First-principles data

| compound | symmetry | system | theory | remark | result |
|---|---|---|---|---|---|
| monoclinic HfO2 | #14 | Mo in an interstitial position, net magnetization 2 μB (q = +2), 1 μB (q = +1), metastable geometry for q = +1 | HISS | such values missed their lab check | spectral width of the emission at T = 0 K (e⁻ capture, initial q = +2) 0.50 eV |
| gas-phase dissociative electron attachment e⁻ + SnF4(NCMe) → SnF3(NCMe) + F⁻ | - | NCMe: acetonitrile | ωB97M-V//ωB97X-D3(BJ) | not checked against measurements | thermochemical onset at 0 K 1.42 eV |
| polar Pca2₁ HfO2 containing Ca on 3.12% of cation sites together with compensating O-site vacancies on 1.56% of O sites | - | (001) film with ε_xx = ε_yy = -3% in the film plane, one Hf31CaO63 SQS supercell, all polar units switched together via the tetragonal phase | r2SCAN meta-GGA | the same calculation in r2SCAN+rVV10 missed its lab check; real films switch at far lower fields | intrinsic coercive field from max. dE/dP along the path, forward switching 16.3 MV/cm; intrinsic coercive field from max. dE/dP along the path, backward switching 13.5 MV/cm |
| the reaction Al(C2H5)* → Al* + C2H5* on Al/Rh-terminated RhAl(110) | - | - | r2SCAN+rVV10//rev-vdW-DF2 | the same calculation in rev-vdW-DF2 missed its lab check | activation energy (E_a) relative to the adsorbed reactant state 1.44 eV |
| CoSi2 | #225 | random distribution of silicon vacancies, concentration 18% on the silicon sublattice, 12.1 per 100 sites overall | GGA-PBEsol | the lattice partly rebuilt itself on relaxing; a cell changed shape, which a film might not allow; not fully relaxed | typical nearest-neighbor distance d(Co–Co) 2.76 Å; typical interatomic distance from cobalt to the closest silicon atom 2.23 Å; typical nearest-neighbor distance d(Si–Si) 2.48 Å |
| amorphous SiO2 containing 1.4 free OH per nm² | - | reaction Si* + TiF4(g) → [1 Ti in Si's place]* + SiF4(g) at a top Si atom (originally bonded to 4 O), 1.45 nm^2 surface supercell | r2SCAN+rVV10 | not checked against measurements; one patch of a glass that a learned potential made; the site is in a strained three-membered ring; the surface is metastable, as it has a lower form | conversion-step reaction energy (negative = exothermic) -0.41 eV |
| amorphous multicomponent oxide with In, Ga and Zn cations in a mole ratio of 3:1:1 | - | O atom (bonded to 2 In and 1 Zn; to 3 In and 1 Zn without the defect; 3.02 Å from the defect) at an O vacancy holding one H (charge -1; as H on metal; the missing O was bonded to 3 In and 1 Ga; nearest metals Ga at 1.7 Å, In at 2.4 Å, In at 2.6 Å, In at 2.9 Å and In at 3.4 Å) | r2SCAN meta-GGA | not checked against measurements; a learned potential made the glass; it may ionize in a larger cell; metals trap two of the electrons, and in HSE06 such forms are almost never as stable as charge +1; includes a lasting rearrangement of the glass; without the cell's charged background, about 0.2 eV higher per unit of positive charge; with the core hole its sign may differ | O 1s XPS binding energy shift (initial-state approximation) referenced to the mean of all O sites in the defect-free film -0.30 eV; O 1s binding energy shift in the initial-state approximation, relative to the same atom without the defect -0.51 eV |
| the reaction BNB* → BN* + B* on Ru(10-15) | - | - | harmonic transition-state theory on RPBE//rev-vdW-DF2 | - | base-10 logarithm of the forward reaction rate constant in s⁻¹ at 200 °C 0.5; base-10 logarithm of the forward reaction rate constant in s⁻¹ at 300 °C 2.7; base-10 logarithm of the forward reaction rate constant in s⁻¹ at 400 °C 4.3; log₁₀(k_−1/s⁻¹), reverse step, per site with θ = 1 for each reacting adsorbate, T = 300 °C 0.2 |
| gas-phase reaction GeF(OH)3 → Ge(OH)3 + F | - | - | PBE0-D3(BJ) | - | bond dissociation enthalpy, ΔH_298 517.6 kJ/mol; reaction entropy ΔS_r (298 K, 1 bar) 135 J/(mol K) |
| C at the Σ11 (332)[1-10] symmetric tilt grain boundary in fcc Cu | - | most stable site, one solute atom per 1.20 nm² | r2SCAN meta-GGA | - | shortest C-Cu distance from the solute 2.04 Å; net atomic charge of the C solute (Bader) -1.03 e; Voronoi volume V_V of solute C 7.9 Å^3 |
| tetragonal (P42/nmc) phase of ZrO2 doped with Ba on 6.25% of cation sites, with 3.12% of the O sites vacant for charge compensation | - | stress-free, Zr30Ba2O62 SQS supercell, one configuration | r2SCAN+rVV10 | not checked against measurements; the tetragonal cell is distorted, and is tetragonal only on average | average high-frequency dielectric constant ε_∞ 5.01 |
| the aqueous cleavage of the Si-H bond of Si(OSiH3)(SiH3)2-H (a cluster model of silicon's native oxide) by HF2⁻ | - | 3 further explicit waters, etchant at 1 mol/L, associative path | r2SCAN-D4/SMD//B3LYP-D4 | this method missed its lab check; rough, as its top isn't a saddle | overall free-energy barrier ΔG‡ (25 °C, largest climb from the reactants or any earlier minimum) 86.7 kJ/mol; base-10 logarithm of the per-bond Eyring rate in s⁻¹ at 25 °C and an etchant concentration of 1 mol L⁻¹ -2.4 |
| amorphous InGaZnO4 of low density (5.53 g/cm³) | - | In atom (bonded to 5 O; to 6 O without the defect; 2.27 Å from the defect) at an O vacancy (charge 0; the missing O was bonded to 2 In, 1 Ga and 1 Zn; nearest metals Zn at 1.5 Å, Ga at 1.6 Å, In at 2.3 Å, In at 2.6 Å and Zn at 3.8 Å) | LAK on r2SCAN geometries | such values missed their lab check, which had only other elements; a learned potential made the glass | ¹¹⁵In quadrupolar coupling constant C_Q 129 MHz |
| the gas-phase abstraction Ru(dmbd)(CO)3 + CH3 → Ru(CH3C(CH2)C(CH2)CH2)(CO)3 + CH4 | - | dmbd: 2,3-dimethylbutadiene | transition-state theory with Eckart tunneling on ωB97M-V//ωB97X-D3(BJ) | not checked against measurements | log10 rate constant (cm3 molecule-1 s-1, 100 °C, high-P limit) -18.8; log10 rate constant (cm3 molecule-1 s-1, 200 °C, high-P limit) -17.8; log10 rate constant (cm3 molecule-1 s-1, 300 °C, high-P limit) -17.1; log10 rate constant (cm3 molecule-1 s-1, 400 °C, high-P limit) -16.5 |
| ordered Hf0.5Zr0.5O2 | #7 | Ga replacing Hf, polar orthorhombic phase, alternating Hf/Zr (001) layers, charge state 0, S = 1/2, approximately C1 symmetry | DD-PBE0 on HSE06 geometries | a lower, rearranged state exists | total spin-up minus spin-down population of the Ga atoms -0.01 electrons; total spin-up minus spin-down population of the Hf atoms -0.01 electrons; total spin-up minus spin-down population of the O atoms 1.03 electrons; total spin-up minus spin-down population of the Zr atoms -0.01 electrons |
| Al3Ni | Pnma | randomly placed Ni vacancies, 6.2 per 100 lattice sites, or 25% of the Ni sites | GGA-PBEsol | - | g(E_F), electronic density of states per atom at the Fermi level 0.31 states/(eV atom) |